r²SCAN+rVV10 run on amorphous Ta2O5 with 4.7 OH per nm², reaction Hf(MeCp)2Me2 → Hf(MeCp)2Me* + Me* (Hf(MeCp)2Me2 = dimethylbis(methylcyclopentadienyl)hafnium), 1.27 nm² cell (remark: not checked against measurements; one patch of a glass that a learned potential made; the slab has a lower form) finished: reaction energy from the separated reactants to the adsorbed products = -1.76 eV
LDA on r²SCAN geometries run on GaAs [P63mc], slip by 1/3[-12-10] on (10-10), between atomic planes 2.31 Å apart (remark: not checked against measurements) finished: γ_usf with in-plane atomic positions held fixed and relaxation along the plane normal = 1184 mJ/m²